crystal  system  theory  remark  solute segregation energy, referenced to a substitutional site in bulk MoSi<sub>2</sub> (negative values favour segregation) [eV]
substitutional Mn on Si sites at the (114)[1-10] symmetric tilt grain boundary of C11b-MoSi<sub>2</sub>  solute on the Si site 0.2 Å away from the interface plane, boundary area of 0.81 nm² per solute atom  DFT (r2SCAN)  not checked against measurements  -1.58
C substituting for Si at the coincidence interface of tetragonal MoSi2(110) with N-terminated TiN(111)  substituting for Si 1.3 Å from the interface plane, one solute atom per 0.71 nm², matched at 4:9 surface cells, rotated by 0.1°, TiN strained by 0.9% and 0.6%  DFT (r2SCAN)  not checked against measurements; an idealized interface, with no sites tried inside the TiN; the solute relaxes over 1 Å off that site  -1.49